Simulation summary

YScInN3 (I4mm) was studied in HSE06, where its calculated smallest direct gap equals 1.777 eV.

Within r²SCAN, the (010) surface of InGaAlBSb4 (Cm) (8.5 Å film) is found to have a calculated smallest direct gap of 1.170 eV.

The (11-20) facet of MgCd2ZnS4 (P3m1) (8.0 Å film) was studied in HSE06@PBE, where its calculated smallest direct gap equals 3.276 eV.

Within r2SCAN+D3(BJ), a sheet of In2Ga4SeS5 (Cm) (2 layers) is found to have a calculated smallest direct gap of 2.017 eV.

The (11-20) facet of ScCdInO4 (R3m) (8.5 Å film) was studied in PBE0+D3(BJ)-ATM, where its calculated smallest direct gap equals 3.886 eV.

The (11-20) facet of LuScO3 (P3m1) (3.4 Å film) was studied in LDA, where its calculated smallest direct gap equals 3.220 eV.

The (100) facet of CdZnO2 (Pmn21) (5.1 Å film) was studied in HSE06@PBE, where its calculated smallest direct gap equals 2.547 eV.

Within PBE0@PBE, the (001) facet of ZrGeO4 (I41/a) (5.3 Å film) is found to have a calculated smallest direct gap of 6.243 eV.

A thin (10-10)-oriented layer of CdSe (about 8 Å thick) was studied in PBE, where its calculated smallest direct gap equals 1.326 eV.

Within HSE06@PBE, a two-dimensional structure of Mo3Se5Te (Cm) (1 layer) is found to have a calculated smallest direct gap of 1.869 eV.

Within PBE0@PBE, a thin (110)-oriented layer of InSb (about 11 Å thick, with Bi for the outermost Sb) is found to have a calculated smallest direct gap of 1.678 eV.

Within r²SCAN, the (010) surface of Al2GeSiO7 (Cm) (11.8 Å film) is found to have a calculated smallest direct gap of 3.765 eV.

The (100) surface of matlockite-type SrFBr (P4/nmm) (4.2 Å film) was studied in PBE0@PBE, where its calculated smallest direct gap equals 6.642 eV.

Within LDA, the (11-20) facet of InAl2BSb4 (R3m) (8.4 Å film) is found to have a calculated smallest direct gap of 0.721 eV.

Within HSE06@PBE, a two-dimensional structure of LiGaCl4 (C2/m) (1 layer) is found to have a calculated smallest direct gap of 4.719 eV.

Within HSE06@PBE, W3S5Te (Cm) is found to have a calculated smallest direct gap of 2.186 eV.